Calculated properties

According to r²SCAN ΔSCF on HSE06 geometries, a Si atom (bonded to 1 O at 1.66 Å and 3 Si at 2.33 to 2.47 Å; 1.4 Å from the defect's centre; 0.3 Å into the amorphous SiO2 from the interface) at an O vacancy (charge 0; 1.4 Å into the amorphous SiO2 from the interface) in a stack of SiO2/Si(001) (model 2) (remark: atoms' shifts narrowly missed their lab check; one small model of the interface; the frozen core made Si's shifts 12% too large in test molecules) has a Si 2p chemical shift relative to the same atom in the absence of the defect of -0.66 eV.